rearranged form of bare monoclinic HfO2(001), then modified (O replaced by 2 F: 8.5 per nm²), recoil ejection of HfF5 from the surface, kick along the outward normal to the group HfF5 as a whole with ligands that it shared with its neighbours, which has 1 Hf-O, 1 Hf-F and 5 F-Hf bonds to the surface and whose Hf lies 1.57 Å below the highest atom, 1.06 nm² cell at 0 K, one trajectory after a recoil of 9.425 eV, the departing fragment being the kicked atoms with any ligands that hung on them, less any that have broken away / r2SCAN molecular dynamics (remark: may be off, as the trajectory didn't conserve energy well) / backward pull on the departing fragment at 23.04 fs 5.67 eV/Å / backward pull on the departing fragment at 47.04 fs 3.90 eV/Å / backward pull on the departing fragment at 77.04 fs 2.98 eV/Å / backward pull on the departing fragment at 112.64 fs 3.06 eV/Å / backward pull on the departing fragment at 169.64 fs 2.06 eV/Å / backward pull on the departing fragment at 253.64 fs -1.17 eV/Å
α-quartz SiO2(0001) with 9.7 geminal silanols per nm², then modified (OH replaced by F: 6.3 per nm²), recoil ejection of SiF2 from the surface, kick along the outward normal to the group SiF2 as a whole, which has 2 Si-O bonds to the surface and whose Si lies 1.28 Å below the highest atom, 1.44 nm² cell at 0 K, one trajectory after a recoil of 17.77 eV, the departing fragment being the kicked atoms with any ligands that hung on them, less any that have broken away / r2SCAN molecular dynamics (remark: may be off, as the trajectory didn't conserve energy well) / backward pull on the departing fragment at 7.51 fs 8.29 eV/Å / backward pull on the departing fragment at 16.49 fs 9.39 eV/Å / backward pull on the departing fragment at 26.23 fs 9.33 eV/Å / backward pull on the departing fragment at 42.73 fs 6.44 eV/Å / backward pull on the departing fragment at 84.73 fs 0.15 eV/Å / backward pull on the departing fragment at 200.23 fs 0.43 eV/Å
Si(111) with an on-top H monolayer (one per top Si) plus an additional 3.5 HCl per nm², recoil ejection of Cl from the surface, kick along the outward normal to the Cl atom, which has 1 Cl-Si bond to the surface and is outermost, 1.15 nm² cell at 0 K, one trajectory after a recoil of 4.271 eV, the departing fragment being the kicked atoms with any ligands that hung on them, less any that have broken away / r2SCAN molecular dynamics / backward pull on the departing fragment at 293.94 fs 1.84 eV/Å
monolayer of MoS2, then modified (S replaced by 2 O: 2.9 per nm²), recoil ejection of SO from the surface, kick along the outward normal to the group SO as a whole, which has 2 S-O bonds to the surface and whose S lies 0.87 Å below the highest atom, 1.40 nm² cell at 0 K, one trajectory after a recoil of 2.449 eV, the departing fragment being the kicked atoms with any ligands that hung on them, less any that have broken away / r2SCAN molecular dynamics (remark: may be off, as the trajectory didn't conserve energy well) / backward pull on the departing fragment at 19.81 fs 1.98 eV/Å / backward pull on the departing fragment at 40.81 fs 1.15 eV/Å / backward pull on the departing fragment at 67.81 fs 0.01 eV/Å / backward pull on the departing fragment at 103.81 fs -0.02 eV/Å / backward pull on the departing fragment at 163.81 fs -0.27 eV/Å / backward pull on the departing fragment at 394.8 fs 0.67 eV/Å